WC predicts that full-Heusler MnCo2Si (+4.5% biaxial strain in the (110) plane, other dimensions held) has a density of electronic states g(E) within roughly 0.2 eV on either side of the Fermi level of 0.342 states/eV per atom, a mean magnitude of the group velocity on the Fermi surface of 4.697 10⁵ m/s, a spin polarisation of the electronic states near the Fermi level of 98.28 % and a maximum atom-resolved spin moment of 2.977 Bohr magnetons. Experimentally, unstrained MnCo2Si (L21, Fm-3m) has an ordered moment of 3.6 μB (for Mn).